Calculated properties

LiS2Y (I4_1/amd), (001) biaxial strain, ε = -1.6% / GGA-PBEsol / calculated band gap 1.8 eV
ilmenite-type nickel titanium trioxide, -1.5% uniaxial deformation along [0001], cell otherwise fixed / SevenNet-l3i5 (machine-learned potential) (remark: not the ground state) / energy relative to the unstrained cell 1.691 meV/atom / uniaxial stress, positive in tension -3.494 GPa